DFT results

| Compound | Symmetry | Case | Theory | Result |
|---|---|---|---|---|
| Ta3KO8 | P2_1/c | - | r2SCAN | density 7.55 g/cm^3; signed distance to the hull of all other phases (positive above) 56 meV per atom; cohesive energy of the solid 6.94 eV per atom |
| β-SnLi2O3 | - | - | r2SCANh | high-frequency dielectric constant ε∞ 3.30; frequency of the lowest-lying optic mode at the zone centre 64 cm^-1; highest zone-centre phonon wavenumber with the longitudinal-optical (LO) correction 699 cm^-1 |
| RhCoAs(210) slab | Pnma | - | r2SCAN | vacuum work function 4.64 eV |
| HgCdTeSe | R3m | - | HSE06+D3 | cell volume per atom 30.6 Å3/atom |
| chalcopyrite AlCuS2 | - | - | r2SCAN | BTE-calculated LTC along the a axis at 300 K using r2SCAN 7.12 W m⁻¹ K⁻¹; lattice contribution to the thermal conductivity along b at 300 K (Boltzmann transport, r2SCAN meta-GGA) 7.12 W m⁻¹ K⁻¹; c-axis lattice thermal conductivity at 300 K from the Boltzmann transport equation with r2SCAN 6.90 W m⁻¹ K⁻¹; thermal-conductivity-weighted median phonon mean free path at 300 K from r2SCAN BTE calculations 315.3 nm; isotropic average of the lattice thermal conductivity tensor at 300 K without isotopic disorder (phonon Boltzmann equation, r2SCAN meta-GGA) 7.07 W m⁻¹ K⁻¹; four-phonon scattering fraction for heat-carrying modes at 300 K from the Boltzmann transport equation with r2SCAN 14.3 % |
| LaInO | P4/nmm | - | rev-vdW-DF2 | total magnetic moment per atom 0.00 μB/atom |
| Cs3BAsP | Cc | pair: As P | a learned potential | lowest two-atom swap energy from a machine-learned potential (MLIP-relaxed cells, no DFT relaxation) 0.00 eV; E(lowest other ordering) − E(crystal) from an ML potential (ML-relaxed cells without DFT relaxation, smallest cells only unless clearly negative in another) 0.0 meV per atom |
| In5Mg7 | C2/m | - | r2SCAN | density 4.48 g/cm^3; signed distance to the hull of all other phases (positive above) 46 meV per atom; cohesive energy of the solid 2.08 eV per atom; total density of states (TDOS) at EF 0.38 per eV per atom |
| Sr2SCl2 | P-3m1 | - | Boltzmann equation in r2SCAN+rVV10 | fraction of the phonon thermal conductivity carried by interband tunneling at 300 K (r2SCAN BTE) 12.78 %; κph anisotropy ratio (max/min, 300 K, r2SCAN-BTE) 1.10; minimum over directions of the lattice thermal conductivity κl at 300 K from r2SCAN Boltzmann transport 1.33 W m⁻¹ K⁻¹; mean relative phonon linewidth at 300 K (BTE, r2SCAN) 6.06 %; r²SCAN+rVV10 κl,avg at T = 300 K 1.42 W m⁻¹ K⁻¹ |
| B2 ZnSc | Pm-3m | - | r2SCAN | 300 K resistivity of 8-nm-wide square nanowires from r2SCAN, corrected for spin-orbit interaction where applicable 30.8 μΩ-cm; electron transport relaxation time τtr at 300 K (Drude model, r2SCAN, incl. any SOC correction) 10.6 fs; electrical resistivity due to phonon scattering at 77 K in the Ziman approximation, using r2SCAN with any correction for spin-orbit interaction 3.23 μΩ-cm; r2SCAN plasma frequency 4.75 eV; temperature coefficient of the phonon-limited resistivity at 300 K (r2SCAN, with any spin-orbit correction) 0.364 % per K; resistivity along the most resistive direction divided by that along the least resistive (r²SCAN, any spin-orbit correction included) 1.00 |
| C15b Ni4MgY | - | - | r2SCAN | cell volume per atom 13.9 Å3/atom |
| orthorhombic Ta2Bi2SrO9(011) slab | Cmc2_1 | - | r2SCAN | specific surface energy 1.09 J m⁻² |